{"formula": "low-density amorphous InGaZnO4 (4.75 g/cm³)", "case": "O atom (bonded to 3 In at 2.07 to 2.16 Å), pristine, quenched model 8", "xc": "r2SCAN with semicore states", "remark": "such values missed their lab check; a learned potential made the glass", "¹⁷O quadrupolar coupling constant C_Q [MHz]": 3.98}